Calculations on tetrakis(dimethylamido)hafnium adsorbed on a full inhibitor layer of (3-aminopropyl)triethoxysilane (bound by APTES + H* → SiC7H18NO2* + C2H6O; 1.7 per nm²) on a-HfO<sub>2</sub> with a surface OH coverage of 6.7 per nm² (1.19 nm² of surface per supercell) with transition-state theory on r²SCAN+rVV10 (remark: not checked against measurements; one patch of a glass that a learned potential made; with estimated vibrations) yield an Arrhenius E<sub>des</sub> for intact molecular desorption at 250 °C of 0.81 eV, a log10 of the desorption prefactor of the molecularly adsorbed species in s⁻¹ at 250 °C of 19.1, a log10 of the first-order rate constant for molecular desorption in s⁻¹ at 150 °C of 9.4, a log10 of the first-order rate constant for molecular desorption in s⁻¹ at 250 °C of 11.3 and a log10 of the first-order rate constant for molecular desorption in s⁻¹ at 350 °C of 12.5.
With transition-state theory on r²SCAN+rVV10, we obtain for hydridodimethylaluminium adsorbed on a full inhibitor layer of (dimethylamino)trimethylsilane (bound by SiMe3(NMe2) + H* → SiC3H9* + C2H7N; 0.7 per nm²) on SiOCH model surface of methylated a-SiO<sub>2</sub> (2.8 Si-CH<sub>3</sub>/nm², 1.4 OH/nm²) (1.45 nm² of surface per supercell) (remark: not checked against measurements; one patch of a glass that a learned potential made; the slab may have a lower form; with estimated vibrations) an Arrhenius E<sub>des</sub> for intact molecular desorption at 250 °C of 0.84 eV, a log10 of the desorption prefactor of the molecularly adsorbed species in s⁻¹ at 250 °C of 19.0, a log10 of the first-order rate constant for molecular desorption in s⁻¹ at 150 °C of 9.0, a log10 of the first-order rate constant for molecular desorption in s⁻¹ at 250 °C of 10.9 and a log10 of the first-order rate constant for molecular desorption in s⁻¹ at 350 °C of 12.2.
With transition-state theory on optB88-vdW//r²SCAN+rVV10, we obtain for triethylaluminium adsorbed on a full inhibitor layer of butanethiol (bound by BuSH → C4H9S* + ½ H2; 6.1 per nm²), less one molecule per cell, on bare W(110) (1.48 nm² cell) (remark: not checked against measurements; its electronic state is in doubt; the reference layer relaxed to a lower form; with estimated vibrations) an Arrhenius E<sub>des</sub> for intact molecular desorption at 250 °C of 0.63 eV, a log10 of the first-order rate constant for molecular desorption in s⁻¹ at 150 °C of 10.0, a log10 of the first-order rate constant for molecular desorption in s⁻¹ at 250 °C of 11.5 and a log10 of the first-order rate constant for molecular desorption in s⁻¹ at 350 °C of 12.4.
With transition-state theory on r²SCAN+rVV10, we obtain for MoCl5 adsorbed on a full inhibitor layer of acetone (bound by acetone → C3H5O* + ½ H2; 3.4 per nm²), less one molecule per cell, on bare TiN(100) (1.78 nm² cell) (remark: not checked against measurements; with estimated vibrations) an Arrhenius E<sub>des</sub> for intact molecular desorption at 400 °C of 4.24 eV, a log10 of the desorption prefactor of the molecularly adsorbed species in s⁻¹ at 400 °C of 19.3, a log10 of the first-order rate constant for molecular desorption in s⁻¹ at 250 °C of -21.6, a log10 of the first-order rate constant for molecular desorption in s⁻¹ at 400 °C of -12.4 and a log10 of the first-order rate constant for molecular desorption in s⁻¹ at 550 °C of -6.7.
Calculations on tricarbonyl(trimethylenemethane)ruthenium adsorbed on a full inhibitor layer of (tert-butyl)(dimethylamino)dimethylsilane (bound by SiMe2(tBu)(NMe2) → SiC8H20N* + ½ H2; 1.9 per nm²), less one molecule per cell, on bare (0001) face of ruthenium (1.57 nm² of surface per supercell) with transition-state theory on r²SCAN+rVV10 (remark: not checked against measurements; with estimated vibrations) yield an Arrhenius E<sub>des</sub> for intact molecular desorption at 250 °C of 3.35 eV, a log10 of the desorption prefactor of the molecularly adsorbed species in s⁻¹ at 250 °C of 18.2, a log10 of the first-order rate constant for molecular desorption in s⁻¹ at 150 °C of -21.8, a log10 of the first-order rate constant for molecular desorption in s⁻¹ at 250 °C of -14.1 and a log10 of the first-order rate constant for molecular desorption in s⁻¹ at 350 °C of -8.9.